Calculated properties

With DFT-r2SCAN, we obtain for the recoil ejection of SiCl from the surface of Si(100)-(2×1), with one H on each dimer atom, then modified (H replaced by Cl: 0.8 per nm²) (kick along the outward normal to the group SiCl as a whole, which has 3 Si-Si bonds to the surface and whose Si lies 1.94 Å below the highest atom, 1.18 nm² cell at 0 K) (remark: Bader's method divides the host's own bonds unreliably) a q$_{Bader}$ of the kicked Si (before the kick) of 0.57 e and a mean partial charge from Bader analysis on the silicon attached to it before momentum transfer of 0.21 e.